Computed values

Within r²SCAN, a carbon interstitial in monoclinic ZrO₂ (#14) (net magnetization 1 μB (q = -1), 0 μB (q = -2), metastable geometry for q = -1) (remark: one charge is never the lowest (negative U); the host also self-traps holes; such barriers missed their lab check, and real ones can be far lower) is found to have an Eb (Marcus), hole capture, q = -2 of 0.56 eV.